NaAgZnCdIn2S6 (Pm, #6)
functional: HSE06
theoretical band gap: 1.60 eV

(110) MgCuP surface (F-43m, #216), 8.2 Å thick
functional: LDA
theoretical band gap: 0.27 eV